Simulation summary

aluminium nitride in P6_3mc, hexagonal, WZ, hydrostatic tensile loading by r2SCAN meta-GGA → lowest phonon frequency at 12% mean linear strain (small-supercell wavevectors, translational modes excluded, negative if imaginary) 4.68 THz
cobalt disilicide in Fm-3m, cubic, C1 (fluorite) structure, hydrostatic pressure held at 4 GPa, pulled along [100] with the remaining stresses relaxed to that hydrostatic state, stress and strain zeroed after pressurization by r2SCAN meta-GGA (remark: run without spin, though a magnetic state lies lower at the highest stress; past the first instability in r2SCAN) → lowest phonon frequency at 15% tensile strain (small-supercell wavevectors, translational modes excluded, negative if imaginary) -1.56 THz, lowest phonon frequency at 17.5% tensile strain (small-supercell wavevectors, translational modes excluded, negative if imaginary) -2.03 THz, lowest phonon frequency at 20% tensile strain (small-supercell wavevectors, translational modes excluded, negative if imaginary) -2.27 THz, lowest phonon frequency at 32.5% tensile strain (small-supercell wavevectors, translational modes excluded, negative if imaginary) -2.32 THz, lowest phonon frequency at 50% tensile strain (small-supercell wavevectors, translational modes excluded, negative if imaginary) -5.59 THz